Computed values

| Crystal | Symmetry | Functional | Near-Fermi-level density of states (DOS, window half-width ≈ 0.4 eV) [states/eV per atom] | Spin polarization near the Fermi level [%] | Largest atomic spin magnetic moment [μ_B] |
|---|---|---|---|---|---|
| CoFeNiO4 | Imma | r2SCAN | 0.140 | -34.25 | 3.784 |